Computed values

Fr2RaU2O7 (I4/mmm) | r²SCAN+U | magnitude of the U spin magnetic moment with spin-orbit coupling: 0.80 μ_B
Al2Pt2Ni2MnTi (P-4m2) | r²SCAN | magnitude of the Ti spin magnetic moment with spin-orbit coupling: 0.15 μ_B | magnitude of the Mn spin magnetic moment with spin-orbit coupling: 3.89 μ_B | magnitude of the Ni spin magnetic moment with spin-orbit coupling: 0.43 μ_B | total m$_s$ (with SOC): 5.23 μB per formula unit
NiPd$_4$Au (Pmmm) | r²SCAN | magnitude of the Ni spin magnetic moment with spin-orbit coupling: 1.20 μ_B | total m$_s$ (with SOC): 1.89 μB per formula unit
Fe$_4$NiIr (P2$_1$/m) | r²SCAN | magnitude of the Ni spin magnetic moment with spin-orbit coupling: 0.94 μ_B | magnitude of the Ir spin magnetic moment with spin-orbit coupling: 0.67 μ_B | total m$_s$ (with SOC): 12.87 μB per formula unit
Rb$_3$Li$_2$HgF$_8$ (P$\bar{3}$m1) | r²SCAN | magnitude of the Hg spin magnetic moment with spin-orbit coupling: 0.22 μ_B | total m$_s$ (with SOC): 0.98 μB per formula unit
CoNi$_5$Ir$_6$ (Immm) | r²SCAN | magnitude of the Co spin magnetic moment with spin-orbit coupling: 2.09 μ_B | total m$_s$ (with SOC): 2.00 μB per formula unit
La$_2$CoPt$_3$Si$_4$ (P$\bar{4}$m2) | r²SCAN | magnitude of the Co spin magnetic moment with spin-orbit coupling: 1.43 μ_B
Mn$_4$Pd$_3$Au$_8$ (P4/mmm) | r²SCAN | magnitude of the Mn spin magnetic moment with spin-orbit coupling: 4.29 μ_B | total m$_s$ (with SOC): 18.36 μB per formula unit
Sr$_2$ScIrO$_6$ (C2/m) | r²SCAN | magnitude of the Ir spin magnetic moment with spin-orbit coupling: 0.73 μ_B | total m$_s$ (with SOC): 1.75 μB per formula unit
Hf$_2$FeAl (P4/mmm) | r²SCAN | magnitude of the Hf spin magnetic moment with spin-orbit coupling: 0.20 μ_B | magnitude of the Fe spin magnetic moment with spin-orbit coupling: 1.81 μ_B
RbNa2NpI6 (R3) | r²SCAN+rVV10 | magnitude of the Np spin magnetic moment with spin-orbit coupling: 3.73 μ_B | total m$_s$ (with SOC): 3.89 μB per formula unit
HfFeBC (P4/nmm) | r²SCAN | magnitude of the Fe spin magnetic moment with spin-orbit coupling: 1.73 μ_B
Mn$_2$Pt$_9$Ga (P4/mmm) | r²SCAN | magnitude of the Mn spin magnetic moment with spin-orbit coupling: 4.06 μ_B | total m$_s$ (with SOC): 8.98 μB per formula unit
Tl$_3$VBr$_6$ (P2$_1$/c) | r²SCAN+U+rVV10 | magnitude of the V spin magnetic moment with spin-orbit coupling: 1.86 μ_B | total m$_s$ (with SOC): 2.00 μB per formula unit
Tl2YNpSe4 (P2/m) | r²SCAN+rVV10 | magnitude of the Np spin magnetic moment with spin-orbit coupling: 3.55 μ_B
Ce$_2$UTaN$_4$ (P2/m) | r²SCAN | magnitude of the U spin magnetic moment with spin-orbit coupling: 0.69 μ_B | total m$_s$ (with SOC): 0.59 μB per formula unit